DFT results

* bare (100)-oriented germanium surface with asymmetric dimers in a primitive (2×2) pattern, I atom (bonded to Ge of the surface; one of 2 alike) of reacted SiI4 (split into I2Si (on Ge) and 2 × I (on Ge)), coverage 0.78 per nm²: PBEsol ΔSCF on r2SCAN+rVV10 geometries (remark: its lab check passed, but had no case like this; other products may be lower) binding energy E$_{b}$ of the iodine 3d5/2 level with respect to the vacuum level of the surface without adsorbates (calibrated to one measured line) 623.88 eV
* bare NiSi(010), in the setting Pnma, whose b is the shortest axis, I atom (bonded to Si, and to 2 Ni of the surface) of intact adsorbed SiI4, coverage 0.89 per nm²: r2SCAN ΔSCF on r2SCAN+rVV10 geometries (remark: its lab check passed, but had no case like this; the thin slab distorts; the surface is metastable, as it has a lower form; partly dissociated, with a bond stretched by over 18%; at best metastable, as a reacted form is lower) I 3d5/2 binding energy (referenced to the Fermi level, calibrated to one measured line) 619.44 eV